With RPBE//rev-vdW-DF2, we obtain for the reaction Ti(N(CH3)2)2* + H* → Ti(N(CH3)2)* + HN(CH3)2* on Al-terminated Al3Ti(110) (remark: this method puts whole depositions too far uphill; the program warned about an electronic state) a ΔE_rxn (species adsorbed separately) of 0.47 eV.
Calculations on the elementary step CH3CH(OH)CH2NCH2* → CH3CH(O)CH2NCH2* + H* on the Ni-terminated (100) surface of δ-Ni2Si (axes b < a < c) with optB88-vdW//rev-vdW-DF2 (remark: not checked against measurements) yield a ΔE_rxn (species adsorbed separately) of -0.46 eV.
Calculations on the reaction RuCpEt(CO)2 → Ru(C5H5)Et(CO)* + CO (RuCpEt(CO)2 = dicarbonyl(cyclopentadienyl)(ethyl)ruthenium) on AlN(0001) with three NH2 and one NH3 per four surface Al atoms (1.00 nm² cell) with HSE06-D3(BJ)//r2SCAN+rVV10 (remark: not checked against measurements; the polar slab has an unscreened field) yield an energy change of reaction from isolated reactants to adsorbed products of 0.96 eV, a ΔE_rxn (separated reactants → separated products) of 1.16 eV and a ΔE_des (gaseous product) of 0.20 eV.
Calculations on the cleavage of cyclo[C(CH2CH3)(SiCl)CHCHCHCH]* into (EtCp)* and SiCl* on the Si-terminated (011) facet of IrSi (cell edges b < a < c) with optB88-vdW//rev-vdW-DF2 (remark: not checked against measurements) yield a ΔE_rxn (species adsorbed separately) of 0.12 eV.
Calculations on CH3C(C)CHC(C)CH* dissociation to CH3C(C)CHC(C)C* + H* at the (0001) surface of ruthenium with r2SCAN+rVV10//rev-vdW-DF2 (remark: not checked against measurements) yield a ΔE_rxn (species adsorbed separately) of -0.04 eV.
Calculations on the reaction HfCp(NMe2)3 → C11H22HfN3* + H* (by C-H scission; HfCp(NMe2)3 = (cyclopentadienyl)tris(dimethylamido)hafnium) at a full inhibitor layer of CF3COOH (bound by CF3COOH → C2OF3* + O* + ½ H2; 3.4 per nm²), less one molecule per cell, on clean (110) surface of tungsten (1.48 nm² cell) with rev-vdW-DF2//r2SCAN+rVV10 (remark: not checked against measurements; a product has no bond to the surface, and might desorb) yield an energy change of reaction from isolated reactants to adsorbed products of -1.70 eV.
Calculations on the reaction Co(CH3CH(CH3)NC(CH2)NCH(CH3)CH3)(iPr-amd)* → Co(iPr-amd)* + CH3CH(CH3)NC(CH2)NCH(CH3)CH3* on Si-terminated CoSi2(111) (iPr-amd: N,N'-diisopropylacetamidinate) with RPBE//rev-vdW-DF2 (remark: this method puts whole depositions too far uphill) yield a ΔE_rxn (species adsorbed separately) of -2.23 eV.
Calculations on MoHI3* dissociation to MoI3* + H* at the (110) surface of molybdenum with optB88-vdW//rev-vdW-DF2 (remark: this method puts whole depositions too far uphill; a bond is so stretched that an adsorbate may be little more than its pieces) yield a ΔE_rxn (species adsorbed separately) of -0.11 eV.
With RPBE//rev-vdW-DF2, we obtain for the breakup of surface-bound SiBrCl into surface-bound SiBr and Cl fragments on (021)-oriented, Si-terminated C49 TiSi2 (crystal axes chosen so that a < c < b) (remark: not checked against measurements) a ΔE_rxn (species adsorbed separately) of -0.58 eV.
With RPBE//r2SCAN+rVV10, we obtain for the reaction SnCl4(g) → SnCl3* + Cl* (dissociative adsorption) at two neighbouring top atoms (bare Si and bare Si) on otherwise hydrogen-covered silicon (111) surface (1.15 nm² cell) (remark: not checked against measurements) a ΔE_rxn from the separated reactants to the product of -2.37 eV.
With rev-vdW-DF2//r2SCAN+rVV10, we obtain for the reaction C2H5O* + H2O → EtOH + OH* at a full inhibitor layer of ethanol (bound by EtOH + OH* → C2H5O* + H2O; 3.4 per nm²) on amorphous SiO2 with 4.1 OH/nm² (1.45 nm² cell) (remark: r2SCAN+rVV10 missed its lab check on layers' densities and losses; one patch of a glass that a learned potential made; the slab has a lower form) an energy change of reaction from isolated reactants to adsorbed products of -0.40 eV, a ΔE_rxn (separated reactants → separated products) of 0.15 eV and a ΔE_des (gaseous product) of 0.55 eV.
Calculations on the reaction O-H* + Mo(NtBu)2(NMe2)2 → O-Mo(NtBu)(NHtBu)(NMe2)2* (Mo(NtBu)2(NMe2)2 = bis(tert-butylimido)bis(dimethylamido)molybdenum) on amorphous Al2O3 with 7.2 OH/nm² (2.22 nm² cell) with ωB97M-V//r2SCAN+rVV10 (remark: not checked against measurements; one patch of a glass that a learned potential made; the product is barely a minimum; the slab has a lower form) yield an energy change of reaction from isolated reactants to adsorbed products of -1.77 eV.
Calculations on the reaction SiIN(C(CH3)(NCH(CH3)2))(CH(CH3)2)* → SiN(C(CH3)(NCH(CH3)2))(CH(CH3)2)* + I* on Co/Si-terminated CoSi(100) with rev-vdW-DF2 (remark: not checked against measurements) yield a ΔE_rxn (species adsorbed separately) of 0.13 eV.
With optB88-vdW//rev-vdW-DF2, we obtain for Rh(C2H5)(CO)2(ads) → Rh(CO)2(ads) + C2H5(ads) on Rh(111) (remark: this method puts whole depositions too far uphill) a ΔE_rxn (species adsorbed separately) of 0.11 eV.
Calculations on the surface reaction CCC_ads → C2_ads + C_ads at the Al-terminated (110) surface of Al3Ta with r2SCAN+rVV10//rev-vdW-DF2 (remark: not checked against measurements) yield a ΔE_rxn (species adsorbed separately) of 2.41 eV.
With optB88-vdW//rev-vdW-DF2, we obtain for the reaction Al(CH3CH(CH2)CH3)3I* → Al(CH3CH(CH2)CH3)3* + I* on Al-terminated γ-TiAl(110) (remark: this method puts whole depositions too far uphill) a ΔE_rxn (species adsorbed separately) of 0.14 eV.
With rev-vdW-DF2//r2SCAN+rVV10, we obtain for the reaction [Cl]* + Ru(EtCp)2 → EtCp* + [Cl]Ru(EtCp) (Ru(EtCp)2 = bis(ethylcyclopentadienyl)ruthenium) at a full inhibitor layer of trichloro(propyl)silane (bound by Si(nPr)Cl3 → SiC3H7Cl2* + Cl*; 2.0 per nm²) on clean (111) surface of copper (1.48 nm² cell) (remark: not checked against measurements) a ΔE_rxn (separated reactants → separated products) of 2.66 eV.
Calculations on the surface reaction CHCHCH(ads) → C2H2(ads) + CH(ads) on Ni/Si-terminated NiSi(111) with preadsorbed Si at a coverage of 13.0 nm⁻² (1.16 nm² cell) with RPBE//rev-vdW-DF2 (remark: not checked against measurements) yield a ΔE_rxn (species adsorbed separately) of 0.46 eV.
Calculations on the reaction Ge-S + H2O → Ge-OH + H-S of one molecule with one Ge-S bond in amorphous GeS2 (lowest found in a search over such bonds) with PBE0-D3(BJ) on r2SCAN+rVV10 geometries (remark: the same calculation in r2SCAN+rVV10 missed its lab check on reaction energies; a learned potential made the glass; the attacked bond doesn't fully break) yield an E(product) − E(empty glass) − E(free molecule) of -0.77 eV.
With optB88-vdW//rev-vdW-DF2, we obtain for the surface reaction Al(CH3CH(CH2)CH3)2(ads) + CuI(ads) → Al(CH3CH(CH2)CH3)2I(ads) + Cu(ads) on θ-CuAl2(001) with Al termination (remark: this method puts whole depositions too far uphill; the surface itself rearranges) a ΔE_rxn (species adsorbed separately) of 0.03 eV.
With r2SCAN+rVV10//rev-vdW-DF2, we obtain for hydrogen transfer from adsorbed CHNH to the Si-terminated TiSi(210) surface (b < c < a setting) to form adsorbed HCN (remark: not checked against measurements) a ΔE_rxn (species adsorbed separately) of 0.06 eV.
With r2SCAN+rVV10//rev-vdW-DF2, we obtain for the reaction Co(CH3)Cl* → CoCl* + CH3* on Al/Co-terminated CoAl(110) (remark: this method puts whole depositions too far uphill; the energy of spin polarization is rev-vdW-DF2's; the program warned about an electronic state; the slab's lower magnetic state isn't used) a ΔE_rxn (species adsorbed separately) of -0.40 eV.
With r2SCAN+rVV10//rev-vdW-DF2, we obtain for the reaction SiClF* → SiF* + Cl* on Ru/Si-terminated CsCl-type RuSi(110) (remark: not checked against measurements) a ΔE_rxn (species adsorbed separately) of 0.51 eV.
With rev-vdW-DF2, we obtain for the reaction Ni(CH3CH(CH2)NC(CH3)NCH(CH3)CH3)(iPr-amd)* → Ni(iPr-amd)* + CH3CH(CH2)NC(CH3)NCH(CH3)CH3* on Al/Ni-terminated NiAl(110) (iPr-amd: N,N'-diisopropylacetamidinate) (remark: this method puts whole depositions too far uphill) a ΔE_rxn (species adsorbed separately) of -0.16 eV.
With RPBE//rev-vdW-DF2, we obtain for CH3CH2CH2C* dissociation to CH3CH2CHC* + H* at the (111) surface of platinum (remark: not checked against measurements) a ΔE_rxn (species adsorbed separately) of 0.39 eV.
Calculations on the reaction MoOBr* → MoO* + Br* on Si-terminated Mo3Si(110) with r2SCAN+rVV10//rev-vdW-DF2 (remark: this method puts whole depositions too far uphill) yield a ΔE_rxn (species adsorbed separately) of 0.69 eV.
With optB88-vdW//rev-vdW-DF2, we obtain for CH2OH* dissociation to CHOH* + H* over ε-TaN(10-11) with N termination (remark: not checked against measurements) a ΔE_rxn (species adsorbed separately) of -0.56 eV.
With optB88-vdW//r2SCAN+rVV10, we obtain for the reaction O-H* + Ru(EtCp)(dmpd) → O-Ru(dmpd)* + EtCpH (Ru(EtCp)(dmpd) = (2,4-dimethylpentadienyl)(ethylcyclopentadienyl)ruthenium) on native copper oxide modeled as Cu2O(100) with 5.6 bridging OH nm⁻² (1.43 nm² cell) (remark: not checked against measurements) an energy change of reaction from isolated reactants to adsorbed products of 0.00 eV, a ΔE_rxn (separated reactants → separated products) of 1.26 eV, an overall reaction energy, separated reactants to separated products (annealed surface) of 0.93 eV and a ΔE_des (gaseous product) of 1.26 eV.
Calculations on the reaction CH3CH2I* → CH2CH2I* + H* on Ir(111) with r2SCAN+rVV10//rev-vdW-DF2 (remark: not checked against measurements) yield a ΔE_rxn (species adsorbed separately) of -0.26 eV.
Calculations on the etch step *AsH2 + *AsH → *As + AsH3(g) (AsH3 forming from AsH2 and a neighbouring AsH; once the site has reacted with 3 HF) on (110)-oriented In0.5Ga0.5As with a clean surface (1.46 nm² cell) with HSE06-D3(BJ)//r2SCAN+rVV10 (remark: not checked against measurements; the alloy is an ordered stand-in; the initial surface may have a lower form) yield a reaction energy to the separated products of 1.79 eV and a reaction energy to the adsorbed products, before desorption of 0.72 eV.
With r2SCAN+rVV10, we obtain for the etch step (*Ge)GeCl3 + Cl2(g) → *GeCl + GeCl4(g) (Cl2 breaking the last Ge-Ge back bond; once the site has reacted with 2 Cl2) on Ge(100)-(2×1):Cl with one Cl on each dimer atom (1.28 nm² cell) (remark: not checked against measurements; includes the strain of a crowded layer) a ΔE_rxn (separated reactants → separated products) of -3.10 eV.
Calculations on the reaction Mo(MeCp)(CO)2(NO) → Mo(CO)2(NO)* + MeCp* (Mo(MeCp)(CO)2(NO) = dicarbonyl(methylcyclopentadienyl)(nitrosyl)molybdenum) on amorphous TiO2 with 4.1 OH per nm² (1.46 nm² cell) with HSE06-D3(BJ)//r2SCAN+rVV10 (remark: not checked against measurements; one patch of a glass that a learned potential made) yield an energy of the adsorbed products relative to the separated reactants, with surface annealing of -0.33 eV.